Q: What does optB88-vdW//rev-vdW-DF2 give for MoOF$_{4}$* → MoOF$_{3}$* + F* on Mo(110) precovered with 10.7 O/nm² (simulation cell of 1.12 nm² in the surface plane) (remark: the same calculation in rev-vdW-DF2 missed its lab check on clean surfaces' barriers; the layer has a lower arrangement that the search missed; the layer rearranges into a higher form than its reference, and a lower one may exist)?
A: The energy of the transition state relative to the gas-phase reactant is -1.30 eV and the energy of the transition state less that on the clean surface, both relative to the gas is 2.23 eV.

Q: What does RPBE//rev-vdW-DF2 give for the elementary step (CH3)2NNH2* → N(CH3)2* + NH2* over Rh(111) in the presence of 3.0 preadsorbed CH2CHCH2 species per nm² (1.01 nm² cell) (remark: any barrier to entering the layer is left out)?
A: The energy of the transition state relative to the gas-phase reactant is 1.44 eV.

Q: What does rev-vdW-DF2 give for the reaction CH3OH* → CH3O* + H* on Ru(0001) precovered with 1.3 dmpd per nm² (1.59 nm² cell, dmpd: 2,4-dimethylpentadienyl) (remark: this method missed its lab check on clean surfaces' barriers; any barrier to entering the layer is left out)?
A: The energy of the transition state relative to the gas-phase reactant is -0.10 eV.

Task: estimate the optB88-vdW//rev-vdW-DF2 result for the reaction Ir(MeCp)(cod)* → Ir(cod)* + (MeCp)* on Ir(211) precovered with 7.7 NH per nm² (1.82 nm² cell, cod: 1,5-cyclooctadiene) (remark: the same calculation in rev-vdW-DF2 missed its lab check on clean surfaces' barriers; any barrier to entering the layer is left out).
Answer: energy of the transition state relative to the gas-phase reactant -0.13 eV